First-principles data

## perovskite phase of LaGaO3, orthorhombic Pnma, pseudocubic axes a ≤ b ≤ c, single domain at 0 K, cell clamped at its zero-stress geometry
r²SCAN+rVV10 with its own Born charges and ε∞ results
static κ along the a axis: 24.0
static dielectric constant along b: 26.6
c-axis static κ: 26.6

## silicon nitride (P63/m, hexagonal), β-Si3N4 type, pure shear stress on the (0001) plane in the [-12-10] direction
r²SCAN results
bond distance r_Si–N (bond with the largest elongation, shear strain 17.5%): 1.746 Å
bond distance r_Si–N (bond with the largest elongation, shear strain 21%): 1.755 Å
bond distance r_Si–N (bond with the largest elongation, shear strain 24.5%): 1.768 Å
bond distance r_Si–N (bond with the largest elongation, shear strain 28%): 1.789 Å
bond distance r_Si–N (bond with the largest elongation, shear strain 28.9%): 1.805 Å

## gas-phase reaction Ru(C2H5)Cp(CO)2 + Si(NH2)4 → Ru(NHSi(NH2)3)(C2H5)(CO)2 + CpH, second reactant: a molecular model of an amino group; surface modeled: silicon nitride
transition-state theory with Eckart tunneling on PBE0-D3(BJ)//ωB97X-D3(BJ) results
remark: not checked against measurements; another of the model's groups binds in the highest saddle, which may lie too low
log10 k at 100 °C (high-pressure limit, k in cm³ molecule⁻¹ s⁻¹): -28.0
log10 k at 200 °C (high-pressure limit, k in cm³ molecule⁻¹ s⁻¹): -25.6
log10 k at 300 °C (high-pressure limit, k in cm³ molecule⁻¹ s⁻¹): -24.0
log10 k at 400 °C (high-pressure limit, k in cm³ molecule⁻¹ s⁻¹): -22.8

## an extra Na atom in organosilicate glass (SiCOH) with one methyl group to three Si, charge +1, mean over cells' lowest sites
r²SCAN results
remark: the glass is a bond-switching model
Bader charge of Na: 0.92 e
spin moment of the whole cell (N↑ − N↓): 0 Bohr magnetons

## Rh (Fm-3m), interstitial C at the coherent twin boundary on (111)
r²SCAN results
remark: not checked against measurements
E_seg at the most favorable fault site, negative for attraction to the fault: 0.151 eV
minimum segregation energy among sites near the fault, negative if attractive: 0.024 eV

## formation of MoO2(NH2)* and HBr* from MoO2(NH2)Br* and H* on the (001) facet of β-Mo2N terminated by both molybdenum and nitrogen
rev-vdW-DF2 results
remark: this method missed its lab check; the program warned about an electronic state; probably too high; no saddle, and the path may rise further; the top lies below the separated reactants or products
energy barrier of the proposed pathway from the isolated adsorbed reactants: 2.21 eV

## reduced-density amorphous InGaZnO4 (ρ = 5.53 g cm⁻³), O atom (bonded to 2 In and 1 Ga; 3.23 Å from the defect) at interstitial H (charge -1; as a hydroxyl; nearest metals In at 2.5 Å, In at 2.7 Å, Ga at 2.9 Å, In at 3.0 Å and Ga at 3.0 Å)
LAK on r²SCAN geometries results
remark: such values missed their lab check; a learned potential made the glass; it may ionize in a larger cell; metals trap two of the electrons, and in HSE06 such forms are almost never as stable as charge +1
¹⁷O quadrupole coupling C_Q (eQV_zz/h): 4.79 MHz

## TiO2 with a rutile-type crystal structure, (111) film coherently strained to WO2, space group C2/c, ideal rutile axes with a ≤ b
r²SCAN+rVV10 results
remark: not checked against measurements
length of lattice vector a: 4.744 Å
b lattice parameter: 4.744 Å
lattice constant c: 2.927 Å
volume per formula unit: 32.86 Å^3
maximum deviation of the cell angles from 90°: 3.5 deg

## CaCo2Si2 (I4/mmm), (110) top surface, current along [1-10], single crystal with fully diffuse surfaces
r²SCAN + a Boltzmann size-effect model results
remark: not checked against measurements; its bulk resistivity comes from a calculation that missed its lab check
resistivity at 295 K for a film thickness of 5 nm: 28.3 micro-ohm cm
resistivity at 295 K for a film thickness of 10 nm: 21.4 micro-ohm cm
resistivity at 295 K for a film thickness of 20 nm: 17.6 micro-ohm cm

## splitting of the silicon model compound SiH2F-SiH3 at the Si-Si bond by the HF2⁻ anion in water, associative pathway, 3 additional explicit waters, etchant concentration 1 mol/L
PBE0-D3(BJ)/SMD//B3LYP-D4 results
remark: this method missed its lab check; no saddle was found, so a constrained structure stands in for it
ΔG‡(TS1) vs. separated reactants (Si–F formation, 25 °C): 31.7 kJ mol⁻¹

## carbon-doped oxide (SiCOH) with two CH3 for every three Si (amorphous Si27C18O45H54 model), one HF molecule, at the bottleneck of one simulation cell, centered 1.93 Å from the nearest atom of the unperturbed glass, shortest guest–host contact H···H 2.10 Å
rev-vdW-DF2 on r²SCAN+rVV10 geometries results
remark: not checked against measurements; the glass is a bond-switching model; the gas only turns or shifts at the saddle
overall permeation barrier along the optimal minimum-energy path (MEP) through the glass, referenced to the isolated gas species: -0.15 eV
migration barrier from the lowest-energy site to the highest saddle point on the most favorable path through the glass: 0.30 eV

## (110) ZnF2 surface, reaction Zn* + 2 F* → Zn vacancy + ZnF2(g) at a top Zn atom (originally bonded to 5 F), surface unit cell of 1.65 nm²
r²SCAN+rVV10 results
remark: not checked against measurements
ΔE_des of the etch product: 4.03 eV

## supported Ru2 cluster on SiO2(101) in the α-cristobalite phase, terminated with 4.9 Si-H groups/nm², lowest energy found, reactions with the surface allowed
GGA-PBEsol results
remark: the same calculation in r2SCAN+rVV10 missed its lab check; it reacts with the surface, and a lower structure may well be missing
average adatom–adatom binding energy per atom of the cluster, isolated-adatom reference (positive = attractive): 1.46 eV
E/atom above the bulk metal: 3.37 eV
average energy per atom needed to remove all atoms of the cluster from the surface to vacuum as free atoms: 4.40 eV

## clean RuAl(110) slab, C atom (bonded to O and 2 C, and to Ru of the surface) of intact adsorbed acetone, at a coverage of 1.00/nm²
RPBE ΔSCF on r²SCAN+rVV10 geometries results
remark: its lab check passed, but had no case like this
C 1s binding energy (referenced to the Fermi level, calibrated to one measured line): 285.36 eV

## polar orthorhombic (Pca21) ZrO2 with Gd on 6.25% of the cation sites and compensating vacancies on 1.56% of the O sites, coherently strained (001) film, 0% biaxial, disorder represented by one Zr30Gd2O63 quasirandom cell, single ferroelectric domain, 1-axis long, 3-axis parallel to the fluorite-referenced polarization
r²SCAN results
remark: not checked against measurements
clamped-film piezoelectric coefficient d33,f along the film normal: -2.76 pm/V

## IrH(PF3)3* → Ir(PF3)3* + H* on Ir(111)
rev-vdW-DF2 results
remark: this method puts whole depositions too far uphill
reaction energy with each species adsorbed separately: -0.27 eV

## gas-phase reaction SbCl2(OEt) → SbCl2 + OEt
PBE0-D3(BJ) results
d(Sb-O) to the leaving ligand in the reactant: 1.923 Å
total Wiberg-Mayer bond index to the leaving ligand: 0.82
relaxed stretching force constant of the bond being broken: 346 N/m
Q_Bader(L), L = leaving ligand, reactant geometry: -0.59 e
electronic dissociation energy to frozen fragments: 314 kJ mol⁻¹

## hafnium (P63/mmc, hexagonal), H_i migration, tunnelling ignored, direction of most rapid transport, little directional dependence
r²SCAN+rVV10 + harmonic transition-state theory on rescaled r²SCAN geometries and vibrations results
remark: the same calculation in r2SCAN missed its lab check on activation energies
common logarithm of the diffusion constant in m² s⁻¹ at 100 °C: -12.9
common logarithm of the diffusion constant in m² s⁻¹ at 400 °C: -9.9
common logarithm of the diffusion constant in m² s⁻¹ at 800 °C: -8.5
effective activation energy of diffusivity, −k_B d(ln D)/d(1/T), at 400 °C: 0.50 eV
common logarithm of the diffusion frequency factor D₀ in m²/s at 400 °C: -6.1

## clean strained Si(001)-(2×1), ε_∥ = +1.5%, reaction As (adatom) + Si (top layer) → As (top layer) + Si (adatom) (incorporation of an adatom), surface cell area 2.44 nm²
RPBE//r²SCAN+rVV10 results
remark: not checked against measurements
incorporation energy (negative if favourable): -0.29 eV

## a Ga dangling bond (backed by three N) near the interface of SiO2 on the polar faces of GaN, 0.7 Å into the GaN from interface 1, the Ga face, (0001), of GaN against SiO2, total charge +1, reaction: Ga-H + H on an anion → bare Ga + H2
r²SCAN + harmonic transition-state theory results
remark: one path at one site in one model; only H's modes are counted, with one too many at the saddle; no tunnelling; not checked against measurements
deuterium kinetic isotope effect (k_H/k_D) on the forward rate constant at 125 °C: 1.9
deuterium kinetic isotope effect (k_H/k_D) on the forward rate constant at 400 °C: 1.4
reverse H/D kinetic isotope effect at 125 °C: 1.3
reverse H/D kinetic isotope effect at 400 °C: 1.2

## gas-phase dissociative ionization e⁻ + EtCHO → CH3CH2CO⁺ + H + 2 e⁻, parent molecule: propanal
r²SCAN-D4//ωB97X-D3(BJ) results
thermochemical reaction threshold ΔE(0 K): 10.48 eV

## CH3C(O)CHO* → CH3C(O)CO* + H* on Cu(111)
harmonic transition-state theory on optB88-vdW//rev-vdW-DF2 results
remark: the same calculation in rev-vdW-DF2 missed its lab check on barriers
log10 of the forward rate constant in s⁻¹ at 200 °C: 3.5
log10 of the forward rate constant in s⁻¹ at 300 °C: 5.4
log10 of the forward rate constant in s⁻¹ at 400 °C: 6.7
log10 of the backward rate constant in site⁻¹ s⁻¹ at 300 °C and unit coverages: 8.6
log10 of the probability of reaction per surface impingement from the gas at 300 °C: -3.5

## gas-phase reaction Rh2Cl2(CO)4 → Rh2Cl2(CO)3 + CO
ωB97M-V//PBE0-D3(BJ) results
remark: not checked against measurements
ΔH_298K of reaction: 191.0 kJ mol⁻¹

## unsupported (001) nanosheet comprising 5 cationic layers of orthorhombic Pbcn-HfO2, 4.9 x 5.7 x 5.2 Å reference cell for hkl, uncovered surfaces
PBEsol on r²SCAN+rVV10 geometries results
remark: not checked against measurements
γ_surf (mean of both faces): 1.68 J/m2
E_rel (reference: bulk monoclinic P21/c): 718.5 meV per cation
energy of the uncleaved crystal above the bulk monoclinic phase (space group P21/c): 133.1 meV per cation
unsigned vacuum potential jump ΔV_vac between opposite faces: 0.00 eV